Calculations on the (11-1) surface of Ga2Ge2O7 (C2/c) with r2SCAN meta-GGA yield an E_surf of 0.9 J/m^2.

With r2SCAN meta-GGA, we obtain for Th3Te (Pbcm) (along: 1 0 0) an ideal tensile strength (ITS) of 2.0 GPa and a strain at ultimate tensile strength (UTS) of 8 %.

With r2SCAN meta-GGA, we obtain for GaAlW3O12 (No. 198) (face: (1 1 1)) (remark: with most of the surface rearranged) an area-averaged γ of the equilibrium crystal shape (ECS) of 0.59 J/m^2, a fractional area of the dominant set of symmetry-equivalent faces on the Wulff polyhedron of 71 %, a flatness of the Wulff construction of 1, a Wulff shape elongation of 1, a sphericity of the equilibrium crystal shape of 0.94 and a formation energy at a particle size of 5 nm of -2.313 eV/atom.

With r²SCAN+rVV10, we obtain for the (120) surface of Cd3Al2Si3P8 (No. 7) (remark: may be polar) an E_surf of 0.9 J/m^2.

With r2SCAN meta-GGA, we obtain for a neutral O vacancy in TiIrO4 (Pc) (O-rich) an E_f of 3.5 eV.

Calculations on K3NaGe4O6 (No. 146) with r2SCAN meta-GGA yield a rigidity modulus of 21 GPa and an E of 52 GPa.

With r²SCAN+rVV10, we obtain for SbO(AsO4) (No. 15) a rigidity modulus of 44 GPa and an E of 112 GPa.

Calculations on Co3NiSi8 (No. 221) with r2SCAN meta-GGA yield a formation enthalpy of -0.4 eV/atom.